r2SCAN+rVV10 predicts that Cs2CdSn in P42/m has a calculated density of 4.45 g/cm3, a ΔE vs. competing phases of 56 meV per atom and a cohesive energy per atom of 1.84 eV/atom.